Calculations on Ge on Ti's site in Pb2ZrTiO6 (R3m) with HSE (remark: this charge state isn't settled) yield a Ge dopant offset from the lattice site at q = +2 of 0.19 angstrom.